Formula; System; Functional; Remark; Transition level above valence band of In0.5Ga0.5As (+3/+1) [eV]
an O vacancy with added H near the interface of Al2O3 on cation-terminated In0.5Ga0.5As(001); 0.1 Å into the In0.5Ga0.5As from interface 1, the upper cation-terminated (001) face of In0.5Ga0.5As against Al2O3; HISS; "one site in one model; one charge is only metastable; the passivant doesn't stay bonded at the defect; includes a wider rearrangement of the stack; the same calculation in HSE06 missed its lab check"; -0.47